Calculated properties

According to DFT (r2SCAN), the Ni-Cu-Ag-Pb compound Ni4CuAgPb2 in P21/m, No. 11 (2 + 2 superlattice) has a formation energy of 0.20 eV per atom. According to DFT (LDA), the Ba-Sr-Ni-Sn compound BaSrNi2Sn2 in Cm, No. 8 (1 + 1 superlattice) (remark: doubtful: it includes the strain energy of another functional's geometry) has a formation energy of -0.44 eV per atom. At the DFT (PBEsol) level, the Mn-Fe-Co compound Mn3Fe3Co2 in Pmm2, No. 25 (1 + 1 superlattice) (remark: doubtful: the average over energy may be far from the value at the Fermi level itself, and can even change the other way) shows a density of states within about 0.4 eV of the Fermi level of 1.123 states/eV per atom. At the DFT (r2SCAN) level, KNaCu2Te2 (potassium sodium copper telluride) in P-3m1, No. 164 shows a formation energy of -0.66 eV per atom. At the SevenNet-0 (machine-learned potential) level, PtGe2 (platinum germanide) in Pnnm, No. 58 shows a formation energy of -0.37 eV per atom. According to SevenNet-l3i5 (machine-learned potential), SrIrRhB2 in F222 (1 + 1 superlattice) has a volume of 15.6 Å³ per atom. At the TPSS level, Y2Pt2NiPdIn2 in P3m1 (1 + 1 superlattice) shows a density of states within about 0.4 eV of the Fermi level of 0.569 states/eV per atom. At the DFT (r2SCAN) level, the Mn-Pt-Ni compound MnPt4Ni3 in I4/mmm, No. 139 shows a density of states within about 0.4 eV of the Fermi level of 0.860 states/eV per atom, a spin polarisation near the Fermi level of -38.99 % and a largest spin moment on one atom of 3.828 μB. According to vdW-DF2, Cr2Se2Te2Ti in Cm, No. 8 (1 + 1 superlattice) has a net magnetic moment of 1.08 μB per atom. According to PBEsol+DMFT, TiCo2Al2 in R3m has a largest lasting moment of a d shell in the paramagnet of 0.378 μB, a largest instantaneous moment of a d shell of 1.651 μB and a mass enhancement of the quasiparticles of 1.574. At the WC level, tetragonal LaO4V in I41/amd, No. 141 (remark: doubtful) shows a hole mass (harmonic mean over directions) of 3.944 m_e. According to hybrid DFT (HSE06), CuAl2-type BMo2 has a density of states within about 0.4 eV of the Fermi level of 0.479 states/eV per atom. According to WC, Fe2GePdPtSi in P4mm, No. 99 (1 + 1 superlattice) has a formation energy of -0.36 eV per atom. According to HISS, AsBiGe2P2Sn2Zn2 in P1, No. 1 (2 + 2 superlattice) has a volume of 23.1 Å³ per atom. According to r²SCAN+SOC, BaScN3 (barium scandium nitride) in Pm-3m, No. 221 has a formation energy of -0.04 eV per atom. According to DFT (r2SCAN), AlGaTeSSe in Cc (1 + 1 superlattice) (remark: doubtful) has a mean electron effective mass of 0.56 electron masses.